MgTi2MnIr2Ga2 [P-4m2] by r²SCAN => mean Bader basin volume (Mg) 5.2 Å³, mean Bader basin volume (Ti) 10.2 Å³, mean Bader basin volume (Mn) 12.1 Å³, mean Bader basin volume (Ir) 25.2 Å³, mean Bader basin volume (Ga) 14.8 Å³
Ba2V2O5 [P4/mmm] by r2SCAN+U => mean Bader basin volume (Ba) 22.1 Å³, mean Bader basin volume (V) 9.5 Å³, mean Bader basin volume (O) 13.1 Å³
tetragonal ordered Ba0.75Sr0.05Ca0.2 [No. 123] by r²SCAN => mean Bader basin volume (Ba) 55.7 Å³, mean Bader basin volume (Sr) 73.8 Å³, mean Bader basin volume (Ca) 75.7 Å³
monoclinic AgCu(NH3)4(SCN)3 [No. 12] by r2SCAN+rVV10 => mean Bader basin volume (Ag) 22.5 Å³, mean Bader basin volume (Cu) 10.4 Å³, mean Bader basin volume (C) 10.4 Å³, mean Bader basin volume (N) 16.7 Å³, mean Bader basin volume (H) 3.3 Å³, mean Bader basin volume (S) 27.7 Å³
Tl3HgCd2F9 [P-3m1] by r²SCAN => mean Bader basin volume (Tl) 29.2 Å³, mean Bader basin volume (Hg) 16.9 Å³, mean Bader basin volume (Cd) 13.5 Å³, mean Bader basin volume (F) 14.7 Å³
Ca2RhAg [P4/mmm] by r²SCAN => mean Bader basin volume (Ca) 13.8 Å³, mean Bader basin volume (Rh) 29.7 Å³, mean Bader basin volume (Ag) 31.4 Å³
cubic VW [No. 221] by r²SCAN => mean Bader basin volume (V) 10.1 Å³, mean Bader basin volume (W) 18.7 Å³
monoclinic Gd4NiO4Se4 [No. 12] by r²SCAN => mean Bader basin volume (Gd) 15.9 Å³, mean Bader basin volume (Ni) 10.9 Å³, mean Bader basin volume (O) 13.3 Å³, mean Bader basin volume (Se) 29.0 Å³
SrCu2As2 [P4/nmm] by r²SCAN => mean Bader basin volume (Sr) 17.9 Å³, mean Bader basin volume (Cu) 14.4 Å³, mean Bader basin volume (As) 23.1 Å³
triclinic HgMnO3 [No. 2] by r2SCAN+U => mean Bader basin volume (Hg) 17.7 Å³, mean Bader basin volume (Mn) 6.8 Å³, mean Bader basin volume (O) 11.8 Å³
C13H10F3NO2 [P-1] by r2SCAN+rVV10 => mean Bader basin volume (C) 8.3 Å³, mean Bader basin volume (H) 6.0 Å³, mean Bader basin volume (O) 15.8 Å³, mean Bader basin volume (N) 13.7 Å³, mean Bader basin volume (F) 14.5 Å³
Ir4Ge5 [P-4c2] by r²SCAN => mean Bader basin volume (Ir) 19.1 Å³, mean Bader basin volume (Ge) 13.9 Å³